Simulation summary

L12 NiPd3 was studied in DFT (PBE) (remark: doubtful), where its net magnetic moment μ equals 0.35 μB per atom.
ReSe4Sn in #156 (at 2 GPa) was studied in r2SCAN+rVV10, where its net magnetic moment μ equals 0.36 μB per atom.
Within WC, O6Pb2RuZr in #107 is found to have a net magnetic moment μ of 0.19 μB per atom.
Within r2SCAN meta-GGA, Co2SO4F2 in C2/c is found to have a net magnetic moment μ of 0.00 μB per atom.
CsCl-type CeMg was studied in DFT (PBE) (remark: doubtful), where its net magnetic moment μ equals 0.38 μB per atom.
Within PBE+U, Fe3Si2O8 in P21/c is found to have a net magnetic moment μ of 0.00 μB per atom.
half-Heusler MnNiSb in #216 was studied in r2SCAN meta-GGA, where its net magnetic moment μ equals 1.34 μB per atom. As measured, it has a saturation moment per atom of 1.33 μB (C1_b half-Heusler).
MgAgCrF6 in P321 was studied in r2SCAN meta-GGA, where its net magnetic moment μ equals 0.33 μB per atom.